- Fe2PdPt (P3m1): EAM (force field) Voigt–Reuss–Hill shear modulus 50.33 GPa, modulus of elasticity (Hill average) 137.2 GPa, C11 261.0 GPa, C12 170.8 GPa, C13 105.9 GPa, C33 237.7 GPa
- Ni1 Si1 V1 (F-43m), on the lattice of TaNiSi: PET-OMat-S (machine-learned potential) Voigt–Reuss–Hill shear modulus 58.70 GPa, modulus of elasticity (Hill average) 146.4 GPa, C11 156.2 GPa, C12 66.78 GPa, C44 70.42 GPa, Poisson's ratio (Voigt–Reuss–Hill average) 0.247